Simulation summary

crystal & case & functional & remark & infrared intensity I_⊥ (per cell, field perpendicular to the surface plane) [km/mol] \\
\hline
α-cristobalite SiO2(101) with 4.9 single silanols per nm² & band of the bend of OH bonded to Si (the highest in wavenumber of 3 such; one mode per cell) at the reacting site before the step Hf-O-H* + TiCl4 → Hf-O-TiCl3* + HCl (earlier: HfCl4 binds at O-H and loses Cl as HCl, then H2O replaces the grafted group's Cl with OH, releasing HCl (three times)), 1.6 nm² cell & r2SCAN+rVV10 & not checked against measurements & 45 \\